Computed values

Within LDA, a film, in (100) orientation, of ScAlGe (approximately 8 Å thick, indexed in the ordered unit cell, with Ga on the outermost Al sites) is found to have a calculated VBM–CBM gap of 0.00 eV.